With DD-PBE0 on HSE06 geometries, we obtain for a F–C defect pair (FO–CO) in monoclinic ZrO2 (charge 0, spin 1/2, on the O site with 4 Zr at a mean 2.21 Å and the O site with 3 Zr at a mean 2.09 Å, about C1 symmetry, nucleus: Zr with 5 O at 2.09 to 2.17 Å, 1 F at 2.22 Å and 1 C at 2.24 Å, 2.24 Å from the atom with the most spin) (remark: this charge is never the stable one) a C_Q(⁹¹Zr) of -38.9 MHz and an atomic spin population (Voronoi partitioning) of 0.065 electrons.